Computed values

near-interfacial V_O in an amorphous ZrO2/Al2O3 bilayer, both layers amorphous, 5.6 Å from interface 2 in a-ZrO2, coordinated by 3 Zr | TASK (remark: one site in one model; a nearby site is lower; a lower state of another sort isn't counted; the defect moves or rebonds away from this site; includes a wider rearrangement of the stack; not converged with the cell's size; a lower structure may be missing; the same calculation in HSE06 missed its lab check) | (+2/+1) charge transition level above the VBM of amorphous ZrO2 2.56 eV